First-principles data

amorphous SiO₂ slab terminated with OH at an areal density of 4.1 nm⁻², etch step (*O)2Si(OH)2 + H2O(g) + H2O(g) → (*O)Si(OH)3 + *OH + H2O(g) (H2O breaking the Si-O back bond, with a second H2O as the proton's relay; once the site has reacted with 1 H2O), at the Si that starts bonded to O at 1.61, O at 1.63, O at 1.63 and O at 1.63 Å, whose 1.63 Å bond breaks, 1.45 nm² cell / HSE06-D3(BJ)//r2SCAN+rVV10 with a ωB97M-V cluster correction (remark: not checked against measurements; one patch of a glass that a learned potential made; one site of one small amorphous model; the surface is metastable, as it has a lower form) / ΔE_ads of the co-adsorbed reactant pair (negative if favorable) -1.32 eV / relative energy of the separated products (separated reactants = 0) -0.23 eV / relative energy of the adsorbed product state (separated reactants = 0) -0.72 eV / desorption energy of the gas-phase product 0.49 eV
slab of Si(110) whose top-layer atoms are each capped with one H, etch step (*Si)(*SiH)2SiH + H2O(g) + H2O(g) → (*Si)(*SiH)SiH(OH) + *SiH2 + H2O(g) (H2O breaking the Si-Si chain bond, with a second H2O as the proton's relay), 1.25 nm² cell / HSE06-D3(BJ)//r2SCAN+rVV10 with a CCSD(T) cluster correction (remark: not checked against measurements) / ΔE_ads of the co-adsorbed reactant pair (negative if favorable) -0.45 eV / relative energy of the separated products (separated reactants = 0) 0.25 eV / relative energy of the adsorbed product state (separated reactants = 0) -0.05 eV / desorption energy of the gas-phase product 0.30 eV
OH/NH-terminated β-Si₃N₄(0001) (6.0 OH/nm², 6.0 NH/nm²), etch step (*N)2(*NH)SiF + HF(g) + H2O(g) → (*N)2SiF2···*NH2 + H2O(g) (HF adding across the Si-N back bond (to *NH), with H2O as the proton's relay), 1.50 nm² cell / r2SCAN+rVV10 (remark: not checked against measurements; the surface is metastable, as it has a lower form) / ΔE_ads of the co-adsorbed reactant pair (negative if favorable) -1.20 eV / relative energy of the separated products (separated reactants = 0) 0.20 eV / relative energy of the adsorbed product state (separated reactants = 0) -0.35 eV / desorption energy of the gas-phase product 0.55 eV
germanium (100) surface in the 2×1 reconstruction with one hydrogen atom at each end of every dimer, etch step (*Ge)2(*GeH)GeH + HF(g) + HF(g) → (*Ge)2(*GeH)GeF + HF(g) + H2(g) (HF replacing H, with a second HF as the proton's relay), 1.28 nm² cell / rev-vdW-DF2//r2SCAN+rVV10 (remark: not checked against measurements) / ΔE_ads of the co-adsorbed reactant pair (negative if favorable) -0.54 eV / relative energy of the separated products (separated reactants = 0) -0.40 eV / relative energy of the adsorbed product state (separated reactants = 0) -0.97 eV / product desorption energy (total for both gas molecules) 0.57 eV